DFT results

formula; symmetry; case; method; result
Nd2Fe2O3Se2; I4/mmm; -; PET-OMat-S (machine-learned potential); cell volume per atom 17.6 Å3/atom
Ge₂SiC; R3m, rhombohedral; neutral Ge-site vacancy (4-fold site), cell size N_atoms = 28; r2SCAN; "mean outward NN displacement Δr around the defect -0.354 Å; maximum host-atom displacement 0.440 Å"